Simulation summary

cubic yttria, Ni substitutional on Y, yttrium site having 6 oxygen neighbours, mean distance 2.28 Å, excess of spin-up over spin-down worth 2 μB at charge -1 and 1 μB at charge -2, charge -1 relaxed to a metastable form | HSE06 (remark: one vibration describes it poorly; the host also self-traps holes; such barriers missed their lab check, and real ones can be far lower) | Marcus capture barrier (hole capture at charge -2): 1.22 eV